2H-ScCuO$_{2}$, at 5 GPa
functional: DFT-r2SCAN
relative change in volume ΔV/V$_{0}$: -3.240 %

trigonal Hf$_{2}$ZrSeTe$_{5}$ (P3m1, no. 156), at 8 GPa
functional: r²SCAN+D3(BJ)
relative change in volume ΔV/V$_{0}$: -16.01 %

orthorhombic PtNO$_{2}$F$_{6}$ (Cmmm, no. 65), at 4.5 GPa
functional: r²SCAN+D3(BJ)
relative change in volume ΔV/V$_{0}$: -11.68 %

tetragonal HfTiNbN$_{3}$ (I4mm, no. 107), at 1.5 GPa
functional: DFT-r2SCAN
relative change in volume ΔV/V$_{0}$: -0.537 %

rhombohedral Ga$_{2}$Al$_{3}$N$_{3}$P$_{2}$ (R3m, no. 160), at 5 GPa
functional: DFT-r2SCAN
relative change in volume ΔV/V$_{0}$: -3.491 %

beta-TeO$_{3}$, at 4 GPa
functional: DFT-r2SCAN
relative change in volume ΔV/V$_{0}$: -3.418 %

tetragonal InAl$_{2}$BN$_{4}$ (P-42m, no. 111), at 2.5 GPa
functional: DFT-r2SCAN
relative change in volume ΔV/V$_{0}$: -1.123 %

tetragonal MgGeN$_{2}$ (I-42d, no. 122), at 6 GPa
functional: DFT-r2SCAN
relative change in volume ΔV/V$_{0}$: -3.356 %